Calculated properties

* organosilicate glass (SiCOH) with CH2 as a quarter of its bridges (modelled as Si32C16O48H32), one H2 molecule, at one cell's lowest site, centred 2.84 Å from the nearest atom of the undisturbed glass, closest contact H to H 2.79 Å, at rest: r²SCAN+rVV10 (remark: the glass is a bond-switching model) Bader charge of the molecule 0.00 e, bond length in the molecule 0.746 Å, largest displacement of an atom of the glass 0.06 Å, strain energy of the glass 0.00 eV
* P42/nmc tetragonal HfO<sub>2</sub> containing 12.5% tin on the metal sites, stress-free, one quasi-random Hf28Sn4O64 cell: DFT-r2SCAN (remark: not checked against measurements; the tetragonal cell is distorted, and is tetragonal only on average) mean optical permittivity 4.65
* CH2 adsorbed on Si0.5Ge0.5(100)-(2×1), with one H on each dimer atom, coverage 0.82 per nm², reacted: CH3 (with H from the surface, on Si): HSE06-D3//r²SCAN+rVV10 (remark: not checked against measurements; one random arrangement of the alloy; other products may be lower) reactive adsorption energy from the gas (negative if exothermic) -4.99 eV
* electron-impact ion-pair formation of Se⁺ and O⁻ from gas-phase SeO: r²SCAN-D4//ωB97X-D3(BJ) (remark: not checked against measurements) thermochemical threshold energy at 0 K 12.95 eV
* TiN (space group Fm-3m), free-standing 0.42 nm thick (100) film, 2 atomic layers: DFT-r2SCAN density of states at the Fermi level 0.579 states/(eV atom)
* gaseous SbO2, name: antimony dioxide: ωB97M-V without VV10//ωB97X-D3(BJ) dipole moment 4.01 D
* an isolated pair of neutral P and Tl atoms, lowest electronic state found, relative to the separate atoms: scalar-relativistic r²SCAN (remark: not checked against measurements) interaction energy (0.6 Å apart) 993.0 eV, interaction energy (0.7 Å apart) 597.8 eV, interaction energy (0.8 Å apart) 364.4 eV, interaction energy (0.9 Å apart) 223.7 eV
* Ge-Ge bond cleavage in Ge(GeH<sub>3</sub>)<sub>2</sub>F-GeH<sub>3</sub> (a cluster model of germanium) by OH⁻ in aqueous solution, 3 further explicit waters, etchant at 1 mol/L: ωB97M-V/SMD//B3LYP-D4 (remark: this method missed its lab check) electronic energy of the reactant complex relative to the separated reactants -36.1 kJ/mol, electronic energy of the product complex relative to the separated reactants -51.8 kJ/mol